Computed values

- CsRb3OBr2 (space group Immm): PBEsol (remark: doubtful: the gap is so narrow that the bands may be inverted) me* 0.37 m_e
- Rb2MnBr4 (space group I4/mmm): LDA+U maximum spin magnetic moment on a single atom 4.534 Bohr magnetons
- Pb6S2Se3Te (space group P-3m1), neutral selenium vacancy defect (site 2 of 2), 36-atom cell, chemical potentials of the pure elements: r2SCAN+SOC (remark: doubtful: it includes the strain energy of another functional's geometry) E_f 2.26 eV
- TaNb5V2C4 (space group Pm), neutral Ta-on-Nb antisite (site 1 of 5), 24-atom cell: r2SCAN+D3(BJ) DOS within ~0.4 eV of EF 0.411 states/eV per atom
- Sc3NiC4 (space group Immm), tungsten atom occupying a scandium lattice site (8-fold site), 1 of 12 replaced: r2SCAN length of lattice vector a 3.409 angstrom, length of lattice vector b 4.371 angstrom, lattice parameter c 11.76 angstrom, avg. dopant–NN distance (8 neighbors) 2.315 angstrom, change in cell volume per atom -1.326 %
- RhSi3As2 (space group P1), nickel atom occupying a rhodium lattice site (site 1 of 2), 1 of 6 replaced: r2SCAN+rVV10 substitutional energy 1.53 eV
- Sr2CaO3 (space group Fddd), antimony atom occupying a calcium lattice site, 1 of 4 replaced: BLYP (remark: doubtful: it includes the strain energy of another functional's geometry) substitutional energy 7.35 eV
- ZrTa2WC4 (space group I-4m2), (100) face, 4.5 Å thick: r2SCAN mean NN distance 2.114 angstrom, z_max − z_min of the slab's atomic positions 2.537 angstrom, minimum distance between any two atoms 2.036 angstrom